Calculated properties

an ordered Ta0.6Nb0.4W(110) slab (P2/m) (9.5-Å-thick slab) was studied in vdW-DF-C09 (remark: doubtful: it includes the strain energy of another functional's geometry), where its surface energy γ equals 3.83 J m-2.
Within DFT-LDA, a LaRuNiGa2(100) slab (P4/nmm) (8.7-Å-thick slab) (remark: doubtful: it includes the strain energy of another functional's geometry) is found to have a surface energy γ of 1.54 J m-2.
a Ta3Pd(100) slab (Cmmm) (8.6-Å-thick slab) was studied in EAM (force field), where its surface energy γ equals 2.17 J m-2.
a Mn4FePtNi4(110) slab (P4/m) (18.8-Å-thick slab) was studied in WC (remark: doubtful: it includes the strain energy of another functional's geometry), where its surface energy γ equals 2.50 J m-2.